DFT results

Sr2BeN2 (I4/mmm) by HSE06 => net spin moment 0.00 μ_B/atom